Computed values

| Crystal | Symmetry | System | Method | Result |
|---|---|---|---|---|
| Mo2TcSe3I | P-1 | - | G0W0 with spin-orbit coupling | calculated E_g 1.31 eV |
| Li2Ta4O11 | R-3c | - | r2SCANh | net magnetic moment μ 0.00 Bohr magnetons per atom |
| LiCoSbO4 | Imma | - | r2SCAN+U+rVV10 | net magnetic moment μ 0.00 Bohr magnetons per atom |
| CuCd2GaTe4 | I-4 | - | a fit to the RPA's screening (on r2SCAN's bands) | reciprocal screening length 1.15 Å⁻¹ |
| FeCo4Ni7 | P-1 | - | r2SCAN | net magnetic moment μ 1.28 Bohr magnetons per atom |
| Pr2Co15Ga2 | R-3m | - | r2SCAN | mass density 8.57 g/cm³; energy relative to the most stable decomposition products 119 meV per atom; D(E_F) 0.66 per eV per atom |
| Y4TeS2 | R-3m | - | r2SCAN+rVV10 | shear modulus G 36 GPa; elastic modulus 92 GPa |
| Na2Ga5Ge3 | P-4m2 | - | Meep, on r2SCAN | polarization extinction ratio (PER) of the wire grid at 193 nm 7.0 dB; pass-axis transmittance of the wire grid at 193 nm 27 % |
| K2SnP2 | Ibam | - | r2SCAN+rVV10 | calculated E_g 1.60 eV |
| CuBS2 | I-42d | temperature: 600, carriers: holes, doping: 19 | r2SCAN | longitudinal elastic modulus (AMSET input) 216 GPa |
| Ca4Al2Si2O11 | C2 | - | a fit to the RPA's screening (on r2SCAN's bands) | reciprocal screening length 1.47 Å⁻¹ |
| CaMnO2Cl | C2/m | - | r2SCAN with the gap of HSE06, with independent particles | k_film(193 nm) 0.49; film RI at 193 nm 2.05 |
| ordered Mg0.2Cd0.8S | I-4 | - | r2SCAN+rVV10 | net magnetic moment μ 0.00 Bohr magnetons per atom |
| Sc2GeTe | R-3m | - | r2SCAN+rVV10 | ΔH_f -1.20 eV per atom |
| Cu2BeSiTe4 | I-42m | - | r2SCAN+rVV10 | ΔH_f -0.17 eV per atom |
| Sc5SbSe4 | Immm | wavelength: 555, thickness: 200 | PBEsol, from the optical spectrum | plasma frequency ω_p of the free electrons 4.70 eV |